{"formula": "monoclinic Ca6Bi3As", "sg": "P21/c, monoclinic", "xc": "r2SCAN shifted to the HSE06 gap + spin-orbit coupling", "refractive index in the long-wavelength limit": 3.18, "ε_inf": 10.1, "optical constant n at 589 nm": 3.66, "Δn (long-wavelength limit)": 0.096, "birefringence Δn at 589 nm": 0.281, "direct absorption edge (α = 1 μm⁻¹) [eV]": 1.03}
{"formula": "CaFeSn2O6", "sg": "P42/nmc", "xc": "r2SCAN+U shifted to the HSE06 gap", "refractive index in the long-wavelength limit": 2.01, "ε_inf": 4.04, "optical constant n at 589 nm": 2.07, "Δn (long-wavelength limit)": 0.006, "birefringence Δn at 589 nm": 0.001, "direct absorption edge (α = 1 μm⁻¹) [eV]": 3.21}